Formula; Space group; System; Functional; Remark; Result
Ca₅Zn₄Ge; -; (110)-oriented slab, about 10 Å thick (on the ordered crystal's own axes), with Li for the outermost Ca; PBEsol; -; density of states within about 0.2 eV of the Fermi level 0.489 states/eV per atom
Mo₄As₃P; #6; neutral arsenic interstitial (Asᵢ), 32-atom cell; PBEsol; -; density of states within about 0.4 eV of the Fermi level 0.610 states/eV per atom
CaPt₄P₂; #136; neutral calcium antisite on the platinum site (CaPt), 28-atom cell, from the pure elements; LDA; doubtful: it includes the strain energy of another functional's geometry; defect formation energy -1.14 eV
AlB2-type tantalum diboride; -; selenium-on-boron substitution (SeB), 1 in 16; MS2; doubtful: it includes the strain energy of another functional's geometry; substitution energy 7.77 eV